At the PW6B95-D3(BJ)//ωB97X-D3(BJ) level, the Al(C2H4)(C2H5)2 + HBr abstraction channel of the gas-phase Br + Al(C2H5)3 reaction shows a reaction enthalpy at 298 K of -13.5 kJ/mol.
At the PBE0-D3(BJ)//ωB97X-D3(BJ) level, the gas-phase silylation Cu(iPr-amd) + SiH2Cl2 → Cu(SiHCl2) + HiPr-amd (HiPr-amd: N,N'-diisopropylacetamidine, iPr-amd: N,N'-diisopropylacetamidinate) (remark: not checked against measurements) shows a reaction enthalpy at 298 K of -22.0 kJ/mol.